Calculated properties

bare, unpassivated (1-102) surface of the α polymorph of Al2O3, C atom (in C3H9Si; bonded to 3 H and Si; one of 3 alike) of reacted SiMe3Cl (split into C3H9Si (on O) and Cl (on Al)), coverage 0.82 per nm² / r2SCAN+rVV10 (remark: other products may be lower) / shortest bond length C-H: 1.09 Å / longest bond length C-H: 1.10 Å / bond length C-Si: 1.87 Å / height above the adsorbate-free surface's top heavy atom: 2.5 Å
OH-terminated anatase TiO2(001) (4.7 terminal OH nm⁻²), C atom (in C4H13N2Si; bonded to 3 H and N; 2.2 Å above the adsorbate-free surface's top heavy atom) of the adsorbed product of the step O-H* + SiH(NMe2)3 → O-SiH(NMe2)2* + HNMe2, coverage 0.78 per nm² / r2SCAN+rVV10 (remark: the real surface's full reconstruction is left out; the product may have lower forms) / shortest bond length C-H: 1.09 Å / longest bond length C-H: 1.10 Å / bond length C-N: 1.45 Å